At the r²SCAN+D3(BJ) level, LiYS$_2$ (space group I4$_1$/amd) (remark: without LO-TO splitting) shows a top zone-centre optical mode of 300 cm^-1.
According to PET-OMat-S (machine-learned potential), Mn$_5$Pb (space group Cmmm) (remark: without LO-TO splitting) has a top zone-centre optical mode of 252 cm^-1.
According to DFT-PBEsol, MoV2 (space group Fd-3m) (remark: without LO-TO splitting) has a top zone-centre optical mode of 452 cm^-1.
According to DFT (r2SCAN), chalcopyrite MgSiP$_2$ (+1.5% shear strain between [100] and [001]) (remark: without LO-TO splitting) has a top zone-centre optical mode of 482 cm^-1.
At the PET-OMat-S (machine-learned potential) level, BaCaPBr (space group R-3m) (remark: doubtful: it relaxed to a cell whose proportions differ from the given one's by over 8%; without LO-TO splitting) shows a top zone-centre optical mode of 258 cm^-1.
According to rigid-ion Morse (force field), Al2ZrO5 (space group Cmcm) (remark: without LO-TO splitting) has a top zone-centre optical mode of 1025 cm^-1.
According to MACE-MPA-0 (machine-learned potential), Pb$_2$Cd$_2$S$_3$Te (space group Pm) (remark: without LO-TO splitting) has a top zone-centre optical mode of 244 cm^-1.
According to DFT (r2SCAN), anti-Ruddlesden-Popper Sr$_4$Sb$_2$O (remark: without LO-TO splitting) has a top zone-centre optical mode of 303 cm^-1.
At the DFT-PBEsol level, InCu$_2$Bi (space group Pm) (at 8 GPa) (remark: without LO-TO splitting) shows a top zone-centre optical mode of 223 cm^-1.
According to PET-OMat-S (machine-learned potential), Ni$_2$CuGa (space group P4/mmm) (+6.75% shear strain between [110] and [001]) (remark: without LO-TO splitting) has a top zone-centre optical mode of 287 cm^-1.
According to GFN1-xTB (tight binding), Sn$_3$Ge$_4$C (space group P3m1) (remark: without LO-TO splitting) has a top zone-centre optical mode of 672 cm^-1.
According to DFT-PBEsol, Ti$_2$W (space group I4/mmm) (remark: without LO-TO splitting) has a top zone-centre optical mode of 276 cm^-1.
At the hybrid DFT (HSE06) level, AuPd (space group I4$_1$/amd) (remark: without LO-TO splitting) shows a top zone-centre optical mode of 181 cm^-1.
At the DFT-PBEsol level, Ta3Nb4 (space group I4/mmm) (-0.75% biaxial strain in the (110) plane) (remark: without LO-TO splitting) shows a top zone-centre optical mode of 212 cm^-1.
According to SevenNet-0 (machine-learned potential), LaIr$_2$B$_2$N (space group I4/mmm) (+0.8% uniaxial strain along [001]) (remark: without LO-TO splitting) has a top zone-centre optical mode of 719 cm^-1.
According to hybrid DFT (HSE06), Ca2ScAuO6 (space group Fm-3m) (remark: without LO-TO splitting) has a top zone-centre optical mode of 859 cm^-1.
At the DFT-PBEsol level, SrCuH$_3$ (space group Cmc2$_1$) (at 10 GPa) (remark: without LO-TO splitting) shows a top zone-centre optical mode of 1656 cm^-1.
According to PBEsol+D3(BJ)-ATM, AuAgCl$_6$ (space group R-3) (remark: without LO-TO splitting) has a top zone-centre optical mode of 314 cm^-1.
At the DFT-PBEsol level, CsCl-type CoFe (+2.4% biaxial strain in the (110) plane) (remark: without LO-TO splitting) shows a top zone-centre optical mode of 257 cm^-1.
At the PET-OMAD-S (machine-learned potential) level, SrMg$_2$N$_2$ (space group P-3m1) (remark: without LO-TO splitting) shows a top zone-centre optical mode of 494 cm^-1.
At the MACE-MPA-0 (machine-learned potential) level, SrMg2Au (space group Cmcm) (remark: without LO-TO splitting) shows a top zone-centre optical mode of 221 cm^-1.
According to DFT-PBEsol, Hg$_3$TeS$_2$ (space group C2) (on the lattice of Cd3TeS2) (remark: without LO-TO splitting) has a top zone-centre optical mode of 312 cm^-1.
At the HSE06+D3 level, CaMgAsI (space group R-3m) (remark: without LO-TO splitting) shows a top zone-centre optical mode of 299 cm^-1.
At the DFT-PBEsol level, Cs$_3$VO$_4$ (space group I-42m) (remark: without LO-TO splitting) shows a top zone-centre optical mode of 806 cm^-1.
According to DFT (r2SCAN), SrCu2Se2 (space group I4/mmm) (remark: without LO-TO splitting) has a top zone-centre optical mode of 188 cm^-1.
According to DFT (LDA), CsNO2 (space group Cm) (remark: without LO-TO splitting) has a top zone-centre optical mode of 1322 cm^-1.
At the DFT-PBEsol level, Ca$_3$SnF$_2$ (space group Cmcm) (-0.8% biaxial strain in the (001) plane) (remark: without LO-TO splitting) shows a top zone-centre optical mode of 400 cm^-1.
According to DFT (r2SCAN), CaSc2Ir3 (space group P4/mmm) (remark: without LO-TO splitting) has a top zone-centre optical mode of 320 cm^-1.
According to DFT-PBEsol, Ca2Ni3 (space group P-3m1) (on the lattice of Sr2Ni3) (remark: without LO-TO splitting) has a top zone-centre optical mode of 267 cm^-1.
According to hybrid DFT (HSE06), Ca$_3$Ag$_2$Ga (space group P4/mmm) (remark: without LO-TO splitting) has a top zone-centre optical mode of 164 cm^-1.
At the hybrid DFT (HSE06) level, AgPt (space group P4/nmm) (on the lattice of RuPt) (remark: without LO-TO splitting) shows a top zone-centre optical mode of 254 cm^-1.
According to hybrid DFT (HSE06), NbCu$_3$ (space group Pm-3m) (remark: without LO-TO splitting) has a top zone-centre optical mode of 162 cm^-1.